Calculated properties

## C4 Ta1 Ti3 (Cmmm), neutral vacant carbon site, site 4i at 0 0.25 0, C-rich
DFT-r2SCAN results
formation energy without structural relaxation: 1.50 eV
net moment change: 0.0 μ_B

## Ba1 Fe2 P2 (I4/mmm), neutral vacant iron site, Fe-rich
DFT-r2SCAN results
formation energy without structural relaxation: 1.35 eV
net moment change: 2.8 μ_B

## Al3 La5 (I4/mcm), neutral vacant aluminum site, site 8h at 0.16 0.66 0, Al-rich
DFT-r2SCAN results
formation energy without structural relaxation: 1.85 eV
net moment change: 0.2 μ_B

## B4 Mg2 Ru5 (Pbam), neutral vacant boron site, site 4g at 0.04 0.59 0, B-rich
DFT-r2SCAN results
formation energy without structural relaxation: 2.41 eV
net moment change: 0.0 μ_B

## Ag2CO3 (P21/m), neutral O vacancy, site 4f at 0.29 0.63 0.41, O-rich
DFT-r2SCAN results
formation energy without structural relaxation: 4.15 eV
net moment change: 0.0 μ_B

## Ba3FeN3 (P63/m), neutral N vacancy, N-rich
DFT-r2SCAN results
formation energy without structural relaxation: 2.66 eV
net moment change: 1 μ_B

## Pd1 Pm1 Th2 (Cmcm), neutral vacant thorium site, Th-rich
DFT-r2SCAN results
formation energy without structural relaxation: 2.38 eV
change in total magnetization ΔM (4f moments not counted): 0.0 μ_B

## BaSi2O5 (Pnma), neutral O vacancy, site 8d at 0.22 0.05 0.35, O-rich
DFT-r2SCAN results
formation energy without structural relaxation: 6.65 eV
net moment change: 0.0 μ_B

## clinopyroxene magnesium metagermanate, neutral vacant oxygen site, site 8f at 0.12 0.26 0.12, O-rich
DFT-r2SCAN results
formation energy without structural relaxation: 4.46 eV
net moment change: 0.0 μ_B

## YCdInS4 (Imma), neutral S vacancy, site 8h at 0 0.02 0.25, S-rich
DFT-r2SCAN results
formation energy without structural relaxation: 3.64 eV
net moment change: 0.0 μ_B

## Gd1 O12 Y7 (I2$_{1}$2$_{1}$2$_{1}$), neutral vacant gadolinium site, Gd-rich
DFT-r2SCAN results
formation energy without structural relaxation: 15.20 eV
net moment change: -8 μ_B

## N2 Sc1 Zr1 (P4/mmm), neutral vacant scandium site, Sc-rich
DFT-r2SCAN results
formation energy without structural relaxation: 5.21 eV
net moment change: 0.0 μ_B

## alpha-diplatinum silicide, neutral vacant platinum site, Pt-rich
DFT-r2SCAN results
formation energy without structural relaxation: 1.97 eV
net moment change: 0.0 μ_B

## Hf5 Te4 (I4/m), neutral vacant tellurium site, Te-rich
DFT-r2SCAN results
formation energy without structural relaxation: 3.85 eV

## wurtzite-stannite Cu$_{2}$HgGeS$_{4}$ (Pmn2$_{1}$), neutral vacant copper site, Cu-rich
DFT-r2SCAN results
formation energy without structural relaxation: 0.72 eV

## germanium diarsenide (Pbam), neutral vacant arsenic site, site 4g at 0.23 0.54 0, As-rich
r2SCAN+rVV10 results
formation energy without structural relaxation: 2.60 eV
net moment change: 1 μ_B